Computed values

Q: What does r²SCAN give for CsGeLi2O4Rb in P-1, triclinic?
A: The D_calc is 4.342 g/cm^3, the avg. NN distance rNN is 2.062 Å, the unit-cell edge length a is 5.655 Å, the lattice parameter b is 5.812 Å, the lattice parameter c is 8.967 Å and the Ge-site bond length averaged over the 4 nearest neighbours is 1.778 Å.

Q: What does r²SCAN give for V4N in Pm-3m (+0.5% biaxial strain in the (110) plane)?
A: The D_calc is 6.076 g/cm^3, the avg. NN distance rNN is 2.106 Å, the minimum first-shell distance around V is 1.946 Å, the longest V bond length in the first coordination shell is 2.778 Å and the ε⊥ (normal to the (110) plane) is -1.334 %.